DFT results

Q: What does r2SCAN give for TaNiSi in Pnma?
A: The bulk modulus B$_{0}$ is 238 GPa.

Task: estimate the r2SCAN, of the electrons alone, at long wavelengths result for Zr3GeO8 in I-42m.
Answer: optical refractive index 2.188 and birefringence 0.086

Q: What does r2SCAN give for ScFeSb in F-43m?
A: The formation energy per atom is -0.4 eV atom⁻¹.